Computed values

crystal & symmetry & system & theory & remark & E_form [eV] \\
\hline
Y4ZnSe3 (yttrium zinc selenide) & No. 139 & neutral vacant zinc site, 32-atom cell, chemical potentials of the pure elements & vdW-DF & doubtful: it includes the strain energy of another functional's geometry & 1.63 \\
CdS (cadmium sulfide) & No. 1 & neutral vacant cadmium site (site 6 of 6), Cd-rich case, periodic cell with 36 atoms & HSE & doubtful: it includes the strain energy of another functional's geometry & 5.28 \\
Pt2Al intermetallic & No. 139 & neutral oxygen in an interstitial position, Al-rich case, periodic cell with 27 atoms & DFT-LDA & doubtful: it includes the strain energy of another functional's geometry & -0.60 \\
ScHf5N6 & C2/m & neutral Hf vacancy (site 3 of 3), 36-atom cell, from the pure elements & SCAN+rVV10 & doubtful: it includes the strain energy of another functional's geometry & 1.94 \\
Y2Zn6Ge3 (yttrium zinc germanide) & No. 157 & neutral vacant germanium site, 33-atom cell, chemical potentials of the pure elements & r2SCAN+SOC & doubtful: it includes the strain energy of another functional's geometry & 1.45 \\
La5Si2Te & No. 69 & neutral vacant tellurium site, 32-atom cell, chemical potentials of the pure elements & PET-OMat-S (machine-learned potential) & - & 3.83 \\
Y2ScGaN (yttrium scandium gallium nitride) & No. 123 & neutral antisite gallium on the scandium sublattice, 30-atom cell, chemical potentials of the pure elements & HSE & doubtful: it includes the strain energy of another functional's geometry & 1.51 \\
LaCoIn5 & P4/mmm & neutral In-on-Co antisite, 28-atom cell, from the pure elements & OFR2 & doubtful: it includes the strain energy of another functional's geometry & 0.63 \\
MgY2Rh & P4/mmm & neutral Rh vacancy, 32-atom cell, from the pure elements & optB88-vdW & doubtful: it includes the strain energy of another functional's geometry & 1.80 \\
As & No. 164 & neutral interstitial arsenic, 36-atom cell, chemical potentials of the pure elements & rVV10 & - & 1.76 \\
Li2MgIrO4 (lithium magnesium iridium oxide) & No. 10 & neutral vacant lithium site (site 2 of 2), 32-atom cell, chemical potentials of the pure elements & MACE-MPA-0 (machine-learned potential) & - & 3.30 \\
Pb2Cd5Te7 (lead cadmium telluride) & No. 1 & neutral vacant cadmium site (site 1 of 5), 28-atom cell, chemical potentials of the pure elements & TM & doubtful: it includes the strain energy of another functional's geometry & 1.54 \\
Cs2PdH4 (cesium palladium hydride) & No. 136 & neutral interstitial hydrogen, 28-atom cell, chemical potentials of the pure elements & MACE-MPA-0 (machine-learned potential) & - & 0.44 \\
Ti3VN4 & Cmmm & neutral V-on-Ti antisite (site 1 of 2), 32-atom cell, from the pure elements & GGA-PBEsol & - & 1.57 \\
NbNi7 intermetallic & No. 187 & neutral vacant nickel site (site 3 of 3), Nb-rich case, periodic cell with 24 atoms & GGA-PBEsol & - & 1.57 \\
Lu2AlNbO7 (lutetium aluminum niobium oxide) & No. 8 & neutral vacant oxygen site (site 4 of 5), 33-atom cell, chemical potentials of the pure elements & HSE & - & 6.05 \\
LaTe2S & - & neutral vacant tellurium site in a sheet, 32-atom cell, chemical potentials of the pure elements & PET-OMat-S (machine-learned potential) & - & 0.24 \\
Sr2MgPoO6 & No. 12 & neutral vacant strontium site, 30-atom cell, chemical potentials of the pure elements & GGA-PBEsol & - & 9.41 \\
Li2MgSi & F-43m & neutral Mg-on-Li antisite (next to 4 Li and 4 Si), 64-atom cell, from the pure elements & GGA-PBEsol & doubtful & 0.58 \\
InPO4 & No. 141 & neutral vacant indium site, 36-atom cell, chemical potentials of the pure elements & MACE-MPA-0+D3(BJ) (machine-learned potential) & - & 9.50 \\
YScAl2N4 (yttrium scandium aluminum nitride) & No. 10 & neutral antisite scandium on the aluminum sublattice (site 2 of 2), 32-atom cell, chemical potentials of the pure elements & r²SCAN & - & -1.01 \\
MgZr2Ti intermetallic & No. 123 & neutral antisite zirconium on the titanium sublattice, 36-atom cell, chemical potentials of the pure elements & r²SCAN & - & 0.20 \\
Cd2STe & P3m1 & neutral Te vacancy (site 2 of 3), 36-atom cell, from the pure elements & r²SCAN & doubtful: two programs disagree under PBEsol & 2.26 \\
TiPt4Se8Te2 & No. 156 & neutral vacant tellurium site (site 1 of 2), 45-atom cell, chemical potentials of the pure elements & SevenNet-l3i5 (machine-learned potential) & doubtful: it includes the strain energy of another functional's geometry & 0.79 \\